First-principles data

formula; system; method; remark; electronic reaction energy [eV]; reaction free energy with each gas at 1 bar (200 °C) [eV]; reaction free energy with each gas at 1 bar (300 °C) [eV]; reaction free energy with each gas at 1 bar (400 °C) [eV]
reaction Ru(acac)3(g) + 3/2 CH3CH(CH3)OH(g) → Ru(s) + 3/2 CH3C(CH3)O(g) + 6 C2H4(g) + 3 CO2(g); acac: acetylacetonate; optB88-vdW//rev-vdW-DF2; this method missed its lab check, putting depositions too far uphill; 4.13; -2.55; -3.81; -5.05
reaction Mo((CH3)3CN)2(N(CH3)2)2(g) + 8 H2O(g) → Mo(s) + 2 CH3C(CH2)CH3(g) + 4 CO2(g) + 15 H2(g) + 2 N2(g); -; RPBE//rev-vdW-DF2; this method missed its lab check, putting depositions too far uphill; 5.66; -5.56; -7.27; -9.02
reaction Rh(cod)Cp(g) + 69/2 O3(g) → Rh(s) + 13 CO2(g) + 69/2 O2(g) + 17/2 H2O(g); cod: 1,5-cyclooctadiene; RPBE//rev-vdW-DF2; this method missed its lab check, putting depositions too far uphill; -122.10; -135.92; -138.93; -141.86
reaction TaBr5(g) + 9 SiH3Cl(g) → TaSi2(s) + 5/2 SiBr2(g) + 9/2 SiCl2(g) + 27/2 H2(g); -; optB88-vdW//rev-vdW-DF2; this method missed its lab check, putting depositions too far uphill; 8.17; 1.21; -0.08; -1.38
the reaction Ni(iPr-amd)2(g) + 3/2 SiH3Cl(g) → NiSi(s) + 2 CH3CH(CH3)NC(CH3)NC(CH3)CH3(g) + 1/2 SiHCl3(g) + 3 H2(g); iPr-amd: N,N'-diisopropylacetamidinate; optB88-vdW//rev-vdW-DF2; this method missed its lab check, putting depositions too far uphill; -0.22; -2.70; -3.13; -3.57
the reaction Ti(C6H6)2(g) + 1/2 [Al(N(CH3)2)3]2(g) + 33/2 H2(g) → TiAl(s) + 3 CH3NCH2(g) + 12 CH4(g); -; r2SCAN+rVV10//rev-vdW-DF2; this method missed its lab check, putting depositions too far uphill; -9.42; -6.92; -6.86; -6.74
the reaction Ir(MeCp)(chd)(g) + 12 HCOOH(g) → Ir(s) + 24 CO(g) + 39/2 H2(g); chd: 1,3-cyclohexadiene; rev-vdW-DF2; this method missed its lab check, putting depositions too far uphill; 28.85; 3.46; -0.77; -5.03
reaction MoCl5(g) + 13/4 SiH3Cl(g) → MoSi2(s) + 5/4 SiCl4(g) + 13/4 H2(g) + 13/4 HCl(g); -; optB88-vdW//rev-vdW-DF2; this method missed its lab check, putting depositions too far uphill; -1.87; -3.56; -3.88; -4.21
the reaction Nb(N(CH3)2)5(g) + 2/3 Si3H8(g) → NbSi2(s) + 5 CH3NCH2(g) + 31/6 H2(g); -; rev-vdW-DF2; this method missed its lab check, putting depositions too far uphill; 4.42; -2.13; -3.29; -4.46
reaction 12 Al3Ti(s) + [Al(N(CH3)2)3]2(g) → 6 AlN(s) + 12 TiC(s) + 32 Al(s) + 18 H2(g); -; RPBE//rev-vdW-DF2; this method missed its lab check, putting depositions too far uphill; -6.80; -20.64; -22.64; -24.68
reaction Ir(C2H4)2Cp(g) + Al(CH3)3(g) → IrAl(s) + CpH(g) + 2 C2H4(g) + 2/3 C2H2(g) + 5/3 CH4(g); -; rev-vdW-DF2; this method missed its lab check, putting depositions too far uphill; -0.94; -3.10; -3.52; -3.93
reaction 10/3 NbSi2(s) + NbCp(CO)4(g) → 2 SiO2(s) + 13/3 NbC(s) + 14/3 SiC(s) + 5/2 H2(g); -; rev-vdW-DF2; this method missed its lab check, putting depositions too far uphill; -14.26; -14.57; -14.50; -14.44